[HISS] an O vacancy with added F near the interface of orthorhombic HfO2(100) on amorphous SiO2, 0.7 Å into the orthorhombic HfO2 from interface 1 (remark: one site in one model; the same calculation in HSE06 missed its lab check): transition level above valence band of orthorhombic HfO2 (+1/-1) = 6.54 eV